Calculated properties

| compound | space group | case | theory | remark | net spin moment of the cell [μB] | largest spin moment on one atom [μB] |
|---|---|---|---|---|---|---|
| Mg2Zn3S5 | R3m | In substituting for Mg (site 2 of 2), 1 in 8 | r²SCAN+D4 | doubtful: the moment doesn't fit the electron count, so bands are partly filled on this k-mesh | 0.778 | 0.146 |